Calculations on orthorhombic Br1 La2 S5 Sb1 (space group Pnma) with HSE06 yield a calculated band gap of 2.12 eV. Calculations on hexagonal palladium gallium germanide PdGa6Ge2 (space group P-62m) with r2SCAN yield an average Bader volume of Pd of 19.4 Å³, an average Bader volume of Ga of 16.4 Å³ and an average Bader volume of Ge of 20.7 Å³. Calculations on orthorhombic strontium calcium copper oxide SrCaCu2O4 (space group Amm2) with r2SCAN yield a cell volume per atom of 13.4 Å³ per atom. Calculations on orthorhombic intermetallic La2Ir5Ga4 (space group Fmmm) with r2SCAN yield a hyperbolic bandwidth of 0.00 eV and an avg. Im ε_inter for λ from 800 to 2500 nm of 46. With r2SCAN+rVV10, we obtain for rhombohedral gold chromium telluride AuCrTe2 (space group R-3m) an energy above the convex hull of 83 meV atom⁻¹, a cohesive energy per atom of 3.37 eV atom⁻¹, a ρ of 7.54 g cm⁻³ and a formation energy with SOC of -0.201 eV atom⁻¹. With r2SCAN+rVV10, we obtain for orthorhombic H4 Hg1 O6 Te1 (space group Pna21) a shear modulus μ of 23.4 GPa, an elastic modulus of 60.7 GPa, a Poisson ratio (ν) of 0.30, a ρ of 5.61 g cm⁻³, a bulk modulus B of 47.3 GPa and an A^U of 0.51. Calculations on tetragonal silver selenide AgSe3 (space group I4/mmm) with r2SCAN yield an average Bader volume of Ag of 18.2 Å³ and an average Bader volume of Se of 22.2 Å³. With r2SCAN+rVV10, we obtain for Sr3Se2S (space group P-3m1) a basal-plane hole effective mass of 0.82 m0 and a hole eff. mass (c direction) of 1.0 m0. Calculations on orthorhombic intermetallic Zr5Bi (space group Cmmm) with r2SCAN yield an interband contribution to ε_2 at 0.5 eV of 88, an interband contribution to ε_2 at 0.75 eV of 60, an interband contribution to ε_2 at 1 eV of 43, an interband contribution to ε_2 at 1.25 eV of 34, an interband contribution to ε_2 at 1.5 eV of 24 and an interband contribution to ε_2 at 2 eV of 19. Calculations on TlPdH2Cl8 (space group P-1) with r2SCAN+rVV10 shifted to the HSE06 gap yield a calculated optical absorption onset relative to E_g of 0.02 eV, a direct absorption onset at α = 10 μm⁻¹ of 2.19 eV, a direct contribution to the absorption coefficient at 589 nm of 0.00 per μm and a maximum theoretical PV efficiency for a 0.5-micrometer-thick absorber (direct absorption only) of 11.7 %. With r2SCAN, we obtain for monoclinic intermetallic VNi6Ir2 (space group C2/m) a cell volume per atom of 11.7 Å³ per atom. Calculations on monoclinic zirconium cobalt silicide Zr2CoSi2 (space group C2/m) with r2SCAN yield a cell volume per atom of 16.0 Å³ per atom. With r2SCAN, we obtain for monoclinic Ir1 Sb1 Se1 (space group P21/c) a C11 of 252 GPa, a C12 of 75.5 GPa, a C13 of 69.7 GPa, a C22 of 288 GPa, a C23 of 72.0 GPa and a C33 of 256 GPa. Calculations on Ti5V(PO4)6 (space group P1) with r2SCAN+U yield a cell volume per atom of 12.2 Å³ per atom. Calculations on PbHgO3 (space group R-3) with r2SCAN yield a cell volume per atom of 14.5 Å³ per atom. With r2SCAN+rVV10, we obtain for orthorhombic strontium manganese gallium telluride Sr2MnGaTe5 (space group Cmc21) a density of states at the Fermi level with spin-orbit coupling of 0.18 per eV per atom. With r2SCAN, we obtain for monoclinic C1 Se1 Te2 Y4 (space group P2/m) a C11 of 137 GPa, a C12 of 35.9 GPa, a C13 of 50.1 GPa, a C22 of 148 GPa, a C23 of 51.0 GPa and a C33 of 138 GPa. Calculations on cubic intermetallic Na10CaSn12 (space group I-43m) with r2SCAN yield a dE_g/dP of 23.8 meV/GPa, a calculated ∂E_g/∂(ln V) of -0.56 eV, a calculated a_V (lowest direct gap) of -0.60 eV and a bulk modulus B of 23.6 GPa. With r2SCAN+rVV10, we obtain for orthorhombic Ag2 Se2 Sn1 Te1 (space group Cmc21) a main component V_zz of the EFG tensor at Se of 29.0 ×10²¹ V/m² and an asymmetry parameter of the electric field gradient at Se of 0.08. Calculations on triclinic Br2 Cs2 I4 V1 (space group P-1) with r2SCAN+U+rVV10 yield a μ_0M_s of 0.034 T. With r2SCAN, we obtain for trigonal lanthanum gallium hafnium oxide La3Ga5HfO14 (space group P321) an average Bader volume of La of 18.9 Å³, an average Bader volume of Ga of 8.4 Å³, an average Bader volume of Hf of 9.9 Å³ and an average Bader volume of O of 14.2 Å³. Calculations on tetragonal calcium manganese rhodium germanide CaMnRhGe2 (space group I-4m2) with r2SCAN yield a shear modulus μ of 49.6 GPa, an elastic modulus of 127 GPa, a Poisson ratio (ν) of 0.28, a ρ of 6.34 g cm⁻³, a bulk modulus B of 95.0 GPa and an A^U of 0.12. Calculations on Hf2N2Se (space group P63/mmc) with r2SCAN yield a shear modulus μ of 77.9 GPa, an elastic modulus of 203 GPa, a Poisson ratio (ν) of 0.30, a ρ of 10.3 g cm⁻³, a bulk modulus B of 169 GPa and an A^U of 0.13. With r2SCAN+rVV10, we obtain for orthorhombic calcium gallium antimonide Ca3GaSb3 (space group Pnma) an average QTAIM charge of Ca of 1.41 e, an average QTAIM charge of Ga of 0.18 e and an average QTAIM charge of Sb of -1.47 e.